Simulation summary

Task: estimate the DFT (PBEsol) result for the band of the Si-O stretch of O bonded to Si and Ta (mixed with the Ta-O stretch of O bonded to Si and Ta; one mode per cell) at the reacting site after the step Ta-O-H* + HfCl4 → Ta-O-HfCl3* + HCl (earlier: TaCl5 binds at O-H and loses Cl as HCl, then H2O replaces the grafted group's Cl with OH, releasing HCl (four times)) on α-cristobalite SiO₂(101) surface with 4.9 single silanol groups per nm² (cell area 1.6 nm²) (remark: the product may have lower forms).
Answer: mean length of the stretching bonds 1.626 Å